DFT results

compound	system	method	remark	result
conversion of H₂O* and O* into 2 OH* on Al₃Sc(111) terminated by both aluminum and scandium	-	r2SCAN+rVV10//rev-vdW-DF2	not checked against measurements	reaction energy (each species adsorbed separately) -0.12 eV
reaction CH3C(CH3)CHC(CH3)CH3* → Hdmpd* + H* on Ru(0001)	Hdmpd: 2,4-dimethyl-1,3-pentadiene	RPBE//rev-vdW-DF2	not checked against measurements	reaction energy (each species adsorbed separately) -0.36 eV
Me-amd* + CH₃CH₂OH* → HMe-amd* + CH₃CH₂O* on the Rh(111) surface	HMe-amd: N,N'-dimethylacetamidine, Me-amd: N,N'-dimethylacetamidinate	rev-vdW-DF2	not checked against measurements	reaction energy (each species adsorbed separately) -0.19 eV
reaction Ru(Me-amd)2(CO)2* → Ru(CH3NC(CH3)NCH2)(Me-amd)(CO)2* + H* on Al-terminated RuAl(100)	Me-amd: N,N'-dimethylacetamidinate	optB88-vdW//rev-vdW-DF2	this method puts whole depositions too far uphill	reaction energy (each species adsorbed separately) -1.97 eV
bond scission of adsorbed SiH₃SiH that gives SiH₃* and SiH* on the Si-terminated (111) surface of NiSi₂	-	r2SCAN+rVV10//rev-vdW-DF2	not checked against measurements	reaction energy (each species adsorbed separately) -0.32 eV
the reaction MoOCl* → MoCl* + O* on Si-terminated hexagonal MoSi2(10-11)	-	r2SCAN+rVV10//rev-vdW-DF2	this method puts whole depositions too far uphill	reaction energy (each species adsorbed separately) -0.23 eV
formation of Al(N(CH₃)₂)2Cl* and Cu* from Al(N(CH₃)₂)2* and CuCl* on the Al-terminated (001) facet of θ-phase CuAl₂	-	r2SCAN+rVV10//rev-vdW-DF2	this method puts whole depositions too far uphill; the surface itself rearranges	reaction energy (each species adsorbed separately) -0.81 eV
loss of one O atom from adsorbed CH₂CO to the W(110) surface, leaving CH₂C* and O*	-	rev-vdW-DF2	not checked against measurements	reaction energy (each species adsorbed separately) -1.66 eV
surface reaction SiHOC(CH₃)(CHC(CH₃)(O))_ads → acac_ads + SiH_ads on Mo(110)	acac: acetylacetonate	RPBE//rev-vdW-DF2	not checked against measurements	reaction energy (each species adsorbed separately) -0.94 eV
scission of OSiO* into SiO* and O* on the (011) face of PtSi terminated by Si (axes b < a < c)	-	rev-vdW-DF2	not checked against measurements; the surface itself rearranges	reaction energy (each species adsorbed separately) 1.36 eV
amorphous Al2O3 with 7.2 OH per nm²	reaction BuCCH → C6H9* + H* (by C-H scission; BuCCH = 1-hexyne), 1.11 nm² cell	rev-vdW-DF2//r2SCAN+rVV10	not checked against measurements; one patch of a glass that a learned potential made; the slab has a lower form	reaction energy (from the separated reactants to the adsorbed products) -0.17 eV
*NH₃ + *I → *NH₂ + *HI on the mixed Ni/Si-terminated NiSi(111) surface	-	RPBE//rev-vdW-DF2	not checked against measurements	reaction energy (each species adsorbed separately) 1.40 eV
Cu₂O(100) with a bridging OH density of 5.6 nm⁻², as a model of the native oxide on Cu	reaction OH* + H2 → H* + H2O, 1.43 nm² of surface per supercell	r2SCAN+rVV10	not checked against measurements; the gaseous product is hardly bound there	reaction energy (from the separated reactants to the adsorbed products) 0.52 eV
loss of one Cl atom from adsorbed Al(CH₃)₃Cl to the Cu(111) surface, leaving Al(CH₃)₃* and Cl*	-	rev-vdW-DF2	this method puts whole depositions too far uphill	reaction energy (each species adsorbed separately) -0.17 eV
Rh(CH₂CHCH₂)₂(CH₂CHCH)* fragmentation step giving Rh(CH₂CHCH₂)₂* + CH₂CHCH* on a RhAl(110) slab with an Al/Rh mixed termination	-	r2SCAN+rVV10//rev-vdW-DF2	this method puts whole depositions too far uphill	reaction energy (each species adsorbed separately) -0.38 eV
amorphous Si₃N₄ with surface densities of 4.3 NH₂ and 4.3 NH per nm²	reaction [C2H3O2]* + MoO2Br2 → Br* + [C2H3O2]MoO2Br at a full inhibitor layer of acetic acid (bound by AcOH + NH2* → C2H3O2* + NH3; 4.3 per nm²), 1.16 nm² of surface per supercell	optB88-vdW//r2SCAN+rVV10	not checked against measurements; its edge-sharing tetrahedra may be unusually reactive; one patch of a glass that a learned potential made; the separated products may be too high; the slab has a lower form	reaction energy (from the separated reactants to the separated products) 0.64 eV
fluorinated (1̄11) surface of monoclinic HfO₂ with 18.3 F atoms per nm²	ligand transfer F* + SiHCl(CH3)2 → Cl* + SiHF(CH3)2, which hands Cl to a top Hf atom (originally bonded to 5 F and 3 O), periodic surface cell, 1.31 nm² in area	ωB97M-V//r2SCAN+rVV10	not checked against measurements; the ligand ends on another atom; the starting site has a lower form; the surface is metastable, as it has a lower form	reaction energy (from the separated reactants to the separated products) 0.03 eV
the reaction CH2COH* → CH2CO* + H* on Ir(111)	-	optB88-vdW//rev-vdW-DF2	not checked against measurements	reaction energy (each species adsorbed separately) -0.04 eV
Si(001)-(2×1):H with one C atom in the nearest like top-layer position not directly bonded to the reaction site, which is itself not part of the H coverage	reaction Cl* + H* → HCl(g) (recombinative desorption) at neighbouring atoms of two dimers in one row (Si-Cl and Si-H), slab model with a 2.36 nm² lateral cell	r2SCAN+rVV10	not checked against measurements	reaction energy (to the separated products) 3.13 eV; reaction energy (to the adsorbed products, before desorption) 2.93 eV; desorption energy of the gaseous product 0.20 eV
methyl-functionalized amorphous SiO₂ (model of SiOCH) with 2.8 Si-CH₃/nm² and 1.4 OH/nm²	reaction O-H* + SiH3Me → O-SiH2Me* + H2 (SiH3Me = methylsilane), 1.45 nm² of surface per supercell	r2SCAN+rVV10	not checked against measurements; one patch of a glass that a learned potential made; the slab may have a lower form	reaction energy (from the separated reactants to the adsorbed products) -1.21 eV; reaction energy (from the separated reactants to the separated products) -1.17 eV; desorption energy of the gaseous product 0.04 eV
reaction Al(EtCp)(CH3)2* → Al(EtCp)(CH3)* + CH3* on Al/Ni-terminated NiAl(110)	-	rev-vdW-DF2	this method puts whole depositions too far uphill	reaction energy (each species adsorbed separately) -0.01 eV
hydroxylated monoclinic ZrO2(-111), with 4.5 bridging OH per nm²	reaction O-H* + InMe3 → O-InMe2* + CH4 (first ligand exchange), simulation box cross-sectional area: 1.33 nm2	HSE06-D3(BJ)//r2SCAN+rVV10	not checked against measurements	reaction energy (from the separated reactants to the separated products) -2.22 eV; reaction energy (from the separated reactants to the adsorbed products, before desorption) -2.44 eV; desorption energy of the gaseous product 0.22 eV
the reaction AlCl* → Al* + Cl* on Ni(111)	-	r2SCAN+rVV10//rev-vdW-DF2	this method puts whole depositions too far uphill	reaction energy (each species adsorbed separately) 0.47 eV
splitting of chemisorbed SiH₃Br into adsorbed SiH₂Br and a hydrogen adatom on Si-terminated Mo₅Si₃(110)	-	optB88-vdW//rev-vdW-DF2	not checked against measurements	reaction energy (each species adsorbed separately) -0.80 eV
the reaction SiF* → F* + Si* on Si/Ti-terminated Ti5Si3(0001)	-	optB88-vdW//rev-vdW-DF2	not checked against measurements; the program warned about an electronic state	reaction energy (each species adsorbed separately) -1.25 eV
(0001) surface of rhenium carrying 8.6 F per nm² on the terrace	etch step *ReF5 + *F → ReF6(g) (the Re is an adatom, and takes F from the terrace), periodic surface cell, 1.05 nm² in area	RPBE//r2SCAN+rVV10	not checked against measurements; the open-shell product is less sure	reaction energy (to the separated products) 0.34 eV; desorption energy of the gaseous product -1.02 eV; desorption energy of the gaseous product (from its lowest adsorbed form found) -1.13 eV
SiH₂Br₂_ad → SiHBr₂_ad + H_ad on TiSi₂(021) (C49 phase, Si termination, axes b > c > a)	-	r2SCAN+rVV10//rev-vdW-DF2	not checked against measurements	reaction energy (each species adsorbed separately) -1.21 eV
*CHCHC(CHC)CHC + *O → *CCHC(CHC)CHC + *OH on Co(0001)	-	RPBE//rev-vdW-DF2	not checked against measurements	reaction energy (each species adsorbed separately) 0.33 eV
amorphous Ta2O5 with 4.7 OH per nm²	reaction OH* + BuSH → SBu* + H2O (BuSH = butanethiol), 1.27 nm² cell	rev-vdW-DF2//r2SCAN+rVV10	not checked against measurements; one patch of a glass that a learned potential made; the slab has a lower form	reaction energy (from the separated reactants to the adsorbed products) -0.69 eV; reaction energy (from the separated reactants to the separated products) -0.03 eV; desorption energy of the gaseous product 0.66 eV
clean Ge(100)-p(2×2) with buckled dimers	etch step (*Ge)2(*GeCl)GeCl → the surface without it + GeCl2(g) (GeCl2 leaving, with its neighbour's Cl; once the site has reacted with 1 Cl2), periodic surface cell, 1.28 nm² in area	RPBE//r2SCAN+rVV10	r2SCAN+rVV10 missed its lab check on desorption; for the first to leave a perfect terrace; other bonds change too	reaction energy (to the separated products) 2.37 eV; desorption energy of the gaseous product 0.81 eV
decomposition of Co(CO)₃(NO)* to Co(CO)₃* + NO* on Si-terminated CoSi₂(111) with an overlayer of 16.1 Si atoms nm⁻²	slab area 1.12 × 10⁻¹⁴ cm² per cell	optB88-vdW//rev-vdW-DF2	this method puts whole depositions too far uphill	reaction energy (each species adsorbed separately) 0.47 eV
Mo(NH₃)Br₄* decomposition to Mo(NH₂)Br₄* + H* over Mo/N-terminated β-Mo₂N(001)	-	r2SCAN+rVV10//rev-vdW-DF2	this method puts whole depositions too far uphill; may include the slab's own magnetism	reaction energy (each species adsorbed separately) -0.21 eV